Computed values

Task: estimate the DFT-HSE06 result for AlNiRuTi [F-43m] (on the lattice of TiFeNiAl).
Answer: electronic DOS in a window of about ±0.2 eV centered on the Fermi energy 0.202 states/eV per atom, spin polarization P close to the Fermi level 99.84 % and max. atomic spin moment ms 0.738 Bohr magnetons

Q: What does SevenNet-0+D3(BJ) (machine-learned potential) give for AgAlBrCl3 [P1] (remark: without LO-TO splitting)?
A: The top zone-centre optical mode is 469 cm⁻¹.

Task: estimate the DFT-PBEsol result for BiLi2Rb4Sb [Amm2] (remark: doubtful).
Answer: average high-frequency dielectric constant 7.156 and orientationally averaged refractive index in the long-wavelength limit 2.675

Q: What does DFT-PBEsol give for KO2Y [P6_3/mmc]?
A: The V/N is 15.7 A^3/atom.

Task: estimate the DFT-r2SCAN result for half-Heusler AsIrTi (at 2 GPa).
Answer: lowest zone-center optical phonon frequency (negative if imaginary) 205.0 cm⁻¹

Task: estimate the HSEsol result for CoMn [Pmma] (+1% biaxial strain in the (001) plane).
Answer: lowest zone-center optical phonon frequency (negative if imaginary) 164.2 cm⁻¹

Q: What does DFT-PBEsol give for Al5As4In2P3 [R3m] (-4.5% uniaxial strain along [0001], other dimensions held) (remark: without LO-TO splitting)?
A: The top zone-centre optical mode is 472 cm⁻¹.

Q: What does DFT-r2SCAN give for AlAsGaN [P222_1] (-2% biaxial strain in the (010) plane) (remark: doubtful)?
A: The electrical resistivity at 300 K is 66.4 μΩ cm.

Q: What does DFT-r2SCAN give for Hg4Se2Te5Zn3 [R3m]?
A: The a is 4.421 Å, the unit cell dimension c is 76.27 Å, the density is 6.924 g/cc and the mean nearest-neighbour (NN) spacing is 2.657 Å.

Q: What does DFT-HSE06 give for LaPSeY [R3m]?
A: The formation energy from the elements is -2.05 eV per atom.

Task: estimate the DFT-r2SCAN result for TaGa3 [Fmmm].
Answer: a 5.359 Å, lattice parameter b 5.358 Å, unit cell dimension c 8.671 Å, density 10.41 g/cc, mean nearest-neighbour (NN) spacing 2.679 Å and mean bond length at the Ga site for 12-fold coordination 2.812 Å

Task: estimate the r²SCAN+D3(BJ) result for InSbSe2Te [Cm].
Answer: V/N 28.1 A^3/atom

Task: estimate the PET-OMat-S (machine-learned potential) result for BaGa2Pt [R-3m].
Answer: elastic tensor component C44 21.13 GPa, polycrystalline Poisson's ratio ν (Hill average) 0.341, aggregate compressional wave velocity VP 3.233 km s⁻¹, isotropic aggregate VS 1.588 km s⁻¹ and Debye temperature from elastic constants 182.1 K

Q: What does PET-OMAD-S+D3(BJ) (machine-learned potential) give for Li2Nb2Se3S [P3m1] (+3% uniaxial strain along [11-20], other dimensions held)?
A: The E_strained − E_unstrained is 7.103 meV per atom and the uniaxial stress σ (positive in tension) is 4.580 GPa.

Task: estimate the DFT-PBEsol result for K4InI4Br [Cm].
Answer: formation energy from the elements -1.45 eV per atom

Q: What does PET-MAD-S 1.6+D3(BJ) (machine-learned potential) give for GePbS6Se2Zr2 [Cm] (-0.5% biaxial strain in the (100) plane)?
A: The V/N is 23.8 A^3/atom.

Q: What does DFT-HSE06 give for Pb4CdS3Se2 [I4mm] (+2.25% biaxial strain in the (110) plane)?
A: The calculated lowest direct bandgap is 1.243 eV, the E_strained − E_unstrained is 8.252 meV per atom and the mean in-plane stress (negative in compression) is 1.982 GPa.

Task: estimate the PBEsol+SOC result for Ag3Mg [P6_3/mmc] (on the lattice of PdAg3).
Answer: electronic DOS in a window of about ±0.2 eV centered on the Fermi energy 0.261 states/eV per atom

Task: estimate the PET-MAD-S 1.6 (machine-learned potential) result for OsPTa [P-62m].
Answer: lowest zone-center optical phonon frequency (negative if imaginary) 75.76 cm⁻¹

Task: estimate the DFT-HSE06 result for Li2TlCl3 [Immm].
Answer: lowest zone-center optical phonon frequency (negative if imaginary) 26.20 cm⁻¹

Q: What does WC give for 2H-AlCuO2?
A: The calculated lowest direct bandgap is 2.502 eV.

Q: What does DFT-r2SCAN give for Be2HgZnS4 [P3m1]?
A: The lowest zone-center optical phonon frequency (negative if imaginary) is 30.61 cm⁻¹, the directionally averaged lattice thermal conductivity κL at 300 K is 3.909 W m⁻¹ K⁻¹, the lattice thermal conductivity κ⊥ (normal to c) at 300 K is 5.481 W m⁻¹ K⁻¹, the c-axis κ_lat at 300 K is 0.765 W m⁻¹ K⁻¹ and the average lattice thermal conductivity of the isotopically pure crystal at 300 K is 4.015 W m⁻¹ K⁻¹.

Task: estimate the rev-vdW-DF2 result for MgGeAs2 [Pna21] (remark: doubtful: it includes the strain energy of another functional's geometry).
Answer: formation energy from the elements -0.25 eV per atom

Task: estimate the rMGGAC result for Li5PS [P4/mmm].
Answer: hole effective mass (harmonic mean over directions) 0.498 m_e